When orthorhombic ErAsSe in Pnma, #62 is calculated with r2SCAN, the density ρ is 8.19 g/cm3, the decomposition energy (negative if stable) is -26 meV atom⁻¹ and the electronic density of states at the Fermi level N(EF) is 0.01 per eV per atom.

We ran LDA on WIr2 in Cm and found that its density ρ is 22.12 g/cm3 and its electronic density of states at the Fermi level N(EF) is 0.55 per eV per atom.

When Ca4PtO6 in C2/m is calculated with r2SCAN, the density ρ is 4.98 g/cm3 and the atomization energy per atom is 5.32 eV per atom.

When hexagonal EuAgBi in P6₃/mmc, #194 is calculated with r²SCAN+rVV10, the density ρ is 9.35 g/cm3, the decomposition energy (negative if stable) is 16 meV atom⁻¹, the atomization energy per atom is 3.39 eV per atom and the electronic density of states at the Fermi level N(EF) is 0.16 per eV per atom.

When hexagonal Zr₃Nb₂Si₃B in P6₃/mcm, #193 is calculated with r2SCAN, the density ρ is 6.28 g/cm3, the atomization energy per atom is 6.46 eV per atom and the electronic density of states at the Fermi level N(EF) is 0.292 per eV per atom.

We ran r2SCAN on orthorhombic La₂Cu₁₀H in Amm2, #38 (non-spin-polarized) and found that its density ρ is 8.03 g/cm3, its atomization energy per atom is 3.92 eV per atom and its electronic density of states at the Fermi level N(EF) is 0.494 per eV per atom.

We ran BEEF-vdW on Co2AlSi2 in P-3m1 and found that its density ρ is 5.38 g/cm3 and its electronic density of states at the Fermi level N(EF) is 0.30 per eV per atom.

We ran r2SCAN on cubic CmS in Fm3̄m, #225 and found that its density ρ is 10.40 g/cm3, its decomposition energy (negative if stable) is -99 meV atom⁻¹, its atomization energy per atom is 5.51 eV per atom and its electronic density of states at the Fermi level N(EF) is 0.48 per eV per atom.

When orthorhombic Rb₃PSe₄ in Pnma, #62 is calculated with r²SCAN+rVV10, the density ρ is 3.82 g/cm3, the decomposition energy (negative if stable) is -41 meV atom⁻¹ and the atomization energy per atom is 3.16 eV per atom.

When tetragonal Mg₂CuIn in P4/mmm, #123 is calculated with r2SCAN, the density ρ is 5.01 g/cm3, the atomization energy per atom is 2.52 eV per atom and the electronic density of states at the Fermi level N(EF) is 0.329 per eV per atom.

When orthorhombic Rh₃Ir in Pmma, #51 is calculated with PBE, the density ρ is 14.68 g/cm3, the decomposition energy (negative if stable) is 23 meV atom⁻¹, the atomization energy per atom is 6.12 eV per atom and the electronic density of states at the Fermi level N(EF) is 1.37 per eV per atom.

We ran r2SCAN on triclinic Cu₉Mg₇Al₉Te₂₅ in P1, #1 and found that its density ρ is 4.77 g/cm3, its decomposition energy (negative if stable) is 19 meV atom⁻¹ and its atomization energy per atom is 3.31 eV per atom.